At the DFT-PBEsol level, the W-Ti-Rh compound WTiRh6 (P-6m2) shows a lowest optical phonon at the zone centre (negative if imaginary) of 120.4 cm⁻¹, a resistivity from phonons at 300 K (in the basal plane) of 13.12 μΩ cm, a resistivity from phonons at 300 K (along c) of 11.94 μΩ cm, an electron-phonon coupling constant λ of 0.289 and an electrons' mean free path at 300 K of 9.143 nm.
At the DFT-HSE06 level, the Mg-Pd-Sn compound Mg2Pd3Sn (P-3m1) shows a formation energy of -0.9 eV per atom.
At the HSE06+D3 level, AuPS2 (Pm) (+2% biaxial strain in the (100) plane, other dimensions held) shows a mean distance to the nearest neighbour of 2.113 Å, a shortest distance from P to its first shell of neighbours of 1.997 Å and a longest distance from P to its first shell of neighbours of 2.290 Å.
According to PBEsol+D3(BJ), Ga2AlBP4 (I-42m) has a calculated smallest direct gap of 1.071 eV.
According to rVV10, InSbS3 (Cmc2_1) (lattice fixed to that of InAsS3) (remark: without LO-TO splitting) has a highest zone-center phonon of 319 cm⁻¹.
According to r2SCAN+D4+SOC, ordered Mg0.75Hg0.25S0.5Se0.25Te0.25 (Cm) has a volume of 27 Å³ per atom.
According to PET-MAD-S 1.6+D3(BJ) (machine-learned potential), H6O2ICl (R3m) (biaxially strained by -1% in the (0001) plane) (remark: without LO-TO splitting) has a highest zone-center phonon of 3012 cm⁻¹.
At the PET-OMAD-S (machine-learned potential) level, the Ti-Ir-Rh-In compound TiIrRhIn (I-4m2) shows a shear modulus (Hill average) of 82.39 GPa, a Young's modulus (Hill average) of 217.8 GPa, an elastic constant C11 of 280.3 GPa, an elastic constant C12 of 152.1 GPa, an elastic constant C13 of 173.4 GPa and an elastic constant C33 of 273.8 GPa.